Computed values

[PBEsol] MgZnO2 (R3m), +1.2% biaxial strain in the (0001) plane: strain energy per atom = 2.501 meV/atom, mean biaxial stress (tension positive) = 2.991 GPa